First-principles data

We ran r2SCAN+rVV10 on Fm-3m TiN(100) on R-3 CaPdF6(01-12) and found that its shortest distance across is 1.75 Å and its interface dipole is -3.54 eV.
When cubic Xe (100) with a tetragonal Sn (100) overlayer is calculated with r2SCAN+rVV10, the shortest distance across is 4.11 Å and the interface dipole is 0.197 eV.